## alpha-CrSr2O4 (space group I4/mmm), (001) facet, 6.3-Å-thick slab
GGA-PBE results
remark: doubtful: it includes the strain energy of another functional's geometry
E_surf: 0.63 J/m^2